{"formula": "W substituting for Ga near the a-Al₂O₃/a-InGa₃Zn₂O₈ interface", "case": "0.6 Å into the amorphous InGa3Zn2O8 from interface 1", "xc": "r2SCAN", "remark": "one site in one model; shallow levels aren't counted; includes a wider rearrangement of the stack", "stable charge state across the a-InGa₃Zn₂O₈ band gap [e]": 3}
{"formula": "W substituting for Ga near the a-HfO₂/a-InGa₃Zn₂O₈ interface", "case": "5.8 Å into the amorphous InGa3Zn2O8 from interface 1", "xc": "r2SCAN", "remark": "one site in one model; shallow levels aren't counted; includes a wider rearrangement of the stack", "stable charge state across the a-InGa₃Zn₂O₈ band gap [e]": 3}